Simulation summary

Q: What does r2SCAN on r2SCAN+rVV10 geometries give for a C atom (in C7H13HfN2; bonded to H, 2 C and Hf; one of 5 alike) of the adsorbed product of the step O-Hf(C5H5)(NMe2)2* + NH3 → O-Hf(C5H5)(NH2)(NMe2)* + HNMe2 (earlier: HfCp(NMe2)3 binds at O-H and loses NMe2 as HNMe2) on α-cristobalite SiO2(101) with 4.9 Q³ silanols/nm² (coverage 0.61 per nm²) (remark: the product may have lower forms)?
A: The Bader charge of C (ground state) is -0.19 e, the Bader charge of C (with the core hole, counting its charge) is -1.28 e, the adsorbate's gain of Bader electrons with the core hole (which overstates the charge transfer) is 0.10 and the range of the initial-state C 1s shifts over the like atoms (highest less lowest) is 0.12 eV.